First-principles data

[r2SCAN+rVV10] C18H6Br2N2O2 (space group P21/c): average partial charge on carbon by Bader partitioning = 0.23 e, average partial charge on hydrogen by Bader partitioning = 0.12 e, average partial charge on oxygen by Bader partitioning = -1.16 e, average partial charge on nitrogen by Bader partitioning = -1.25 e, average partial charge on bromine by Bader partitioning = -0.06 e
[DFT-r2SCAN] Ta6CrPt (space group I4/mmm): unscreened Drude plasma frequency ħω_p = 4.51 eV, minimum Drude plasma frequency over polarization directions = 3.74 eV, position of the lowest plasmon resonance = 21.65 eV, −ε1/ε2 at 633 nm = 0.31, solar absorptance at zero transmittance = 35 %, visible transmittance T_vis at a film thickness of 10 nm = 21 %
[DFT-r2SCAN] orthorhombic ZrY5 (space group Amm2): average partial charge on yttrium by Bader partitioning = 0.43 e, average partial charge on zirconium by Bader partitioning = -1.85 e
[r2SCAN+U] monoclinic Mn4CaO8 (space group C2/m): band-gap shift per unit pressure = -31.8 meV/GPa, calculated volumetric deformation potential of the energy gap = 2.47 eV, calculated direct band gap deformation potential ∂Eg,dir/∂ln V = 0.75 eV, log-log slope of magnetic moment versus volume = 0.18, incompressibility K = 77.8 GPa
[DFT-r2SCAN] trigonal In2SrBa2 (space group P-3m1): interband ε2 at 3 eV = 6.2, interband ε2 at 5 eV = 3.2
[r2SCAN+rVV10 shifted to the HSE06 gap] triclinic C2H18F6N8O2Si (space group P-1): refractive index at 589 nm in a direction 11° from the b axis = 1.43, refractive index (589 nm, 31° from c) = 1.55, 589 nm refractive index along an indicatrix axis inclined at 23° to a = 1.56
[DFT-r2SCAN] trigonal Fe8Mo3Nb (space group P3m1): Fermi-level DOS projected onto Nb 4d orbitals (per eV per Nb atom) = 0.70, Fermi-level DOS projected onto Mo 4d orbitals (per eV per Mo atom) = 0.69, Fermi-level DOS projected onto Fe 3d orbitals (per eV per Fe atom) = 0.46
[DFT-HSE06] Cs2NaCaCl5 (space group Cmc21): calculated Eg = 6.2 eV